Simulation summary

DFT-PBEsol predicts that a neutral rhodium vacancy (site 3 of 3) in Sr$_2$Rh$_4$CuSb$_3$ [P$\bar{4}$m2, no. 115] (30-atom simulation cell, with respect to the elemental phases) has a formation energy of 0.49 eV.

HISS gives the (100) surface of GaAlNAs [Pmn21] (3.5 Å film) (remark: doubtful: it includes the strain energy of another functional's geometry) a surface formation energy of 0.60 J/m2.

DFT-HSE06 gives the (10-10) surface of Au5CuSn6 [P-31m] (19.3 Å film) (remark: doubtful) a density of states within about 0.2 eV of the Fermi energy of 0.368 states/eV per atom.

MACE-MPA-0+D3(BJ) (machine-learned potential) predicts that Sr$_8$N$_4$O (001) [F$\bar{4}$3m, no. 216] (t$_{film}$ = 10.8 Å) has a surface formation energy of 0.50 J/m2.